DFT results

a Pca2_1 HfO2 (011) slab in vacuum (12 cation layers) (uncapped clean surfaces, c-axis polar) was studied in r2SCAN+rVV10 (remark: not checked against measurements; it may have no barrier to the lower form; only metastable), where its interlayer separation Δz between cation planes 7 and 8 (plane 1 at the positive polar surface) equals 1.751 Å, its interlayer separation Δz between cation planes 8 and 9 (plane 1 at the positive polar surface) equals 1.851 Å, its interlayer separation Δz between cation planes 9 and 10 (plane 1 at the positive polar surface) equals 1.689 Å, its interlayer separation Δz between cation planes 10 and 11 (plane 1 at the positive polar surface) equals 1.967 Å and its interlayer separation Δz between cation planes 11 and 12 (plane 1 at the positive polar surface) equals 1.483 Å.
a Pca2_1 Hf0.5Zr0.5O2 (101) slab in vacuum (8 cation layers) ([001] polar axis, alternating Hf/Zr cation planes, OH⁻ adsorption on the positive face and H⁺ adsorption on the negative face, 1 of each per 74 Å² (1×2) cell) was studied in r2SCAN+rVV10 (remark: not checked against measurements), where its interlayer separation Δz between cation planes 7 and 8 (plane 1 at the positive polar surface) equals 1.628 Å.
a Pca2_1 ZrO2 (011) slab in vacuum (8 cation layers) (polar axis: c, biaxial strain: +3%, adsorbates per 40 Å² cell: 1 OH⁻ (positive face) + 1 H⁺ (negative face)) was studied in r2SCAN+rVV10 (remark: not checked against measurements), where its interlayer separation Δz between cation planes 7 and 8 (plane 1 at the positive polar surface) equals 1.512 Å.